Calculated properties

HSE06 hybrid DFT predicts that the La_Si defect near the polar-face SiO2/4H-SiC interface (0.9 Å into the 4H-SiC from interface 2, the C face, (000-1), of 4H-SiC against SiO2, at a site bonded to 4 C) (remark: one site in one model; one charge is only metastable; includes a wider rearrangement of the stack; not converged with the cell's size) has a transition level above valence band of 4H-SiC (-1/-2) of 3.57 eV, a transition level below conduction band of 4H-SiC (-1/-2) of -0.43 eV, a transition level above valence band of amorphous SiO2 (-1/-2) of 5.92 eV and a transition level below conduction band of amorphous SiO2 (-1/-2) of 1.55 eV.